At the HLE17 level, a freestanding sheet of NbSe₂Cl₂ (uniaxial strain of +2% in the sheet plane, transverse to the shortest primitive vector) shows an electron affinity of 5.50 eV. According to WC, a freestanding sheet of tin monoselenide has an electron affinity of 3.52 eV. According to HSE12s, a sheet of Mo2S2SeTe (+0.8% biaxial strain in its plane) (remark: doubtful) has an electron affinity of 4.43 eV. At the HSEsol level, a sheet of Sn2S3Se shows an electron affinity of 5.09 eV. According to WC, a freestanding sheet of CdSn₅O₆ (in-plane ε_xx = ε_yy = -0.8%) (remark: doubtful) has an electron affinity of 3.21 eV. At the HSE06 level, a sheet of Sn4Se3Te (on the lattice of Ge4Se3Te) (remark: doubtful: the cells may differ in a second way, such as a distortion that only some of them made, so their differences needn't come from the stated change) shows an electron affinity of 3.20 eV. At the PBEsol level, a freestanding sheet of CoCrS₂Br₂ shows an electron affinity of 5.49 eV. According to r2SCAN, a freestanding sheet of titanium trichloride (uniaxial strain ε_xx = +1%, x ∥ shortest lattice vector) has an electron affinity of 5.23 eV. At the LDA level, a freestanding sheet of ordered PbSe₀.₇₅Te₀.₂₅ (remark: doubtful) shows an electron affinity of 3.63 eV. According to HSE06, a freestanding sheet of ordered GeSe₀.₅Te₀.₅ (uniaxial strain ε_xx = -1.5%, x ∥ shortest lattice vector) (remark: doubtful) has an electron affinity of 3.33 eV. According to vdW-DF3-opt2, a freestanding sheet of GaB₃N₂P₂ (+2% in-plane uniaxial strain perpendicular to the shortest lattice vector, other dimensions fixed) (remark: doubtful) has an electron affinity of 3.71 eV. At the HISS level, a freestanding sheet of WMo₂S₆ shows an electron affinity of 4.33 eV. At the r2SCAN level, a freestanding sheet of tin monosulfide (same cell size and shape as SnSe) (remark: doubtful: it relaxed to a cell whose proportions differ from the given one's by over 8%) shows an electron affinity of 3.15 eV. At the HSE06@PBE level, a freestanding sheet of WSSe (remark: doubtful) shows an electron affinity of 3.79 eV. At the HSE06 level, a sheet of WMoO6 (+1.6% biaxial strain in its plane) (remark: doubtful) shows an electron affinity of 6.34 eV. At the LDA level, a freestanding sheet of ordered GeS₁.₅Se₀.₅ shows an electron affinity of 6.04 eV.